{"compound": "a-InGaZnO4", "system": "Ga atom (bonded to 4 O; 3.95 Å from the defect) at an O vacancy (charge 0; the missing O was bonded to 2 In and 1 Ga; nearest metals Ga at 1.7 Å, In at 1.9 Å, In at 2.7 Å, In at 3.5 Å and In at 3.6 Å)", "method": "r²SCAN", "remark": "such values missed their lab check; a learned potential made the glass", "quadrupole coupling C_Q of ⁷¹Ga [MHz]": -12.4, "field-gradient asymmetry η": 0.74}